ωB97M-V//PBE0-D3(BJ) predicts that the gas-phase reaction BHF2 → BF + HF (remark: not checked against measurements) has an enthalpy of reaction at 298 K of 355.1 kJ mol⁻¹.

r2SCAN ΔSCF on r2SCAN+rVV10 geometries predicts that an I atom (bonded to Si of the surface; one of 2 alike) of reacted SiI4 (split into I2Si (on Si) and 2 × I (on Si)) on Si(100)-p(2×2) (clean, buckled dimers) (adsorbed at a surface density of 0.85 × 10¹⁴ per cm²) (remark: not checked against measurements; other products may be lower) has an I 3d5/2 BE shift (reference: I attached to Si in SiI4 vapor) of -2.03 eV, an I 3d5/2 initial-state shift vs. Si-bound I in SiI4(g) of -0.26 eV and an I 3d5/2 BE shift due to final-state effects, referenced to I bound to Si in SiI4 vapor of -1.77 eV.

rev-vdW-DF2 gives Zr in place of one Mo atom 3.1 Å below the Si-terminated tetragonal MoSi2(112) surface a vertical position of Zr above the clean surface's outermost atoms of -2.86 Å, an off-site displacement of Zr of 0.21 Å, a distance between Zr and the closest Si atom of 2.69 Å, a distance between Zr and the closest Mo atom of 3.08 Å, a QTAIM charge of Zr of 1.18 e and a largest shift in a host atom's position of 0.57 Å.

r2SCAN+rVV10 predicts that AlMe3 adsorbed on bare amorphous HfO2 (adsorbed without dissociation, 0.84/nm²) (remark: not checked against measurements; one small patch, and a learned potential made the glass; counts from the monomer, though the vapour can be largely dimers) has an adsorbate binding energy Eb (more negative = stronger binding) of -2.53 eV.

transition-state theory on optB88-vdW//r2SCAN+rVV10 predicts that MoOCl4 adsorbed on a full inhibitor layer of ethanol (bound by EtOH + OH* → C2H5O* + H2O; 3.4 per nm²), less one molecule per cell, on amorphous SiO2 with 4.1 OH per nm² (1.45 nm² cell, gas at 10 Pa) (remark: not checked against measurements; one patch of a glass that a learned potential made; the slab has a lower form; with estimated vibrations) has a log10 θeq of the intact molecule at 400 °C, neglecting reactions of -5.9.

optB88-vdW//rev-vdW-DF2 gives CH3O/Rh(211) (in-plane cell area 1.07 nm²) (remark: the surface itself rearranges; lies above a mixture of thinner and denser layers in rev-vdW-DF2) an average formation energy per adsorbate at a coverage of 11.2 nm⁻², relative to gas-phase CH4, H2O and H2 of 1.28 eV.

B3LYP-D4/C-PCM with no outer waters predicts that [Zn(C2H6O2)(H2O)4]2+ in water (octahedral, singlet, ligand bound by 2 alcohol OH, protonated at coordinated alcohol O ×2; ligand, in any protonation state: ethylene glycol) has a bond length from Zn to the ligand's alcohol OH of 2.147 Å, a shortest Zn–O(water) distance of 2.102 Å and a longest Zn–O(aqua) distance of 2.123 Å.

r2SCAN+rVV10 gives the reaction Cr* + WF6(g) → [1 W in Cr's place, with 3 F adsorbed]* + CrF3(g) at a top Cr atom (originally bonded to 5 O) on clean Cr2O3(01-12) surface (surface area of 1.32 nm² per cell) (remark: not checked against measurements) a reaction energy ΔE of the surface conversion of 0.39 eV.

binary-encounter-Bethe (BEB) theory on Hartree-Fock orbitals with an ωB97M-V threshold gives gaseous nBuNH2 (name: butylamine) (remark: not checked against measurements) an electron impact energy at maximum σ_ion of 76 eV.

B2GP-PLYP-D3(BJ)//ωB97X-D3(BJ) predicts that the gas-phase dissociative electron attachment e⁻ + ZnHEt → ZnH + C2H5⁻ (remark: not checked against measurements) has an Eth (thermochemical, 0 K) of 3.15 eV.

scalar-relativistic CCSD(T) predicts that an isolated neutral Y–Tc atom pair (pair energy minus the sum of the isolated-atom energies, lowest state found) (remark: not checked against measurements; less sure, as one determinant describes the pair poorly) has a pair potential V(r) at r = 0.6 Å of 1372.3 eV, a pair potential V(r) at r = 1.8 Å of 0.097 eV and a pair potential V(r) at r = 2 Å of -1.745 eV.

B2GP-PLYP-D3(BJ)//ωB97X-D3(BJ) predicts that the gas-phase dissociative electron attachment e⁻ + B(CF3)2 → B(CF3) + CF3⁻ (remark: not checked against measurements) has an Eth (thermochemical, 0 K) of 1.65 eV.

ωB97M-V//ωB97X-D3(BJ) gives gaseous IrI (name: iridium monoiodide) (remark: a ground state's spin is unsure) a proportion of Ir 6s character in the extra electron's orbital in the optimised anion structure of 50 %, a proportion of I 5p character in the extra electron's orbital in the optimised anion structure of 26 %, a proportion of Ir 5d character in the extra electron's orbital in the optimised anion structure of 10 %, an excess-electron orbital weight outside the occupied free-atom shells (relaxed anion) of 13 % and an rms radius of the added electron's orbital at the anion equilibrium geometry of 2.3 Å.

LAK predicts that Al on Zr's site in a stack of orthorhombic Hf0.5Zr0.5O2 between TiN(111) electrodes with 5.6 more O per nm² (3.1 Å from the electrode's outer plane at interface 2, in the orthorhombic Hf0.5Zr0.5O2, at a site bonded to 6 O, 6.3×10¹³ per cm²) (remark: one site in one model; the oxide holds a little charge at the Fermi level; only its sign was checked against measurements) has a change in electron barrier height, ΔΦB,n (positive = higher EWF) of 0.11 eV.

r2SCAN+rVV10 gives a rutile-based superlattice of TiO2 and HfO2 layered parallel to the (100) plane (2 and 1 cation planes in turn, stress-free, space group Pnn2, the ideal rutile cell's axes) (remark: not checked against measurements; the rutile cell can't hold a distortion that may lower it; the cell is polar, so this may be a frozen ferroelectric's response; undoped rutile TiO2 comes out much too soft) a polarization P from ionic displacements and formal charges of 19.3 μC cm⁻².

r2SCAN+rVV10 predicts that the reaction [C5H7O2]* + HfCp2Cl2 → Cl* + [C5H7O2]Hf(C5H5)2Cl* (HfCp2Cl2 = dichlorobis(cyclopentadienyl)hafnium) at a full inhibitor layer of acetylacetone (enol) (bound by Hacac → C5H7O2* + ½ H2; 2.7 per nm²) on clean (111) surface of copper (A = 1.48 nm² per cell) (remark: not checked against measurements; a higher saddle may lie on the way; an unconfirmed saddle) has an ETS − E(separated reactants) of -0.01 eV and a surface reaction barrier starting from the adsorbed state of 0.83 eV.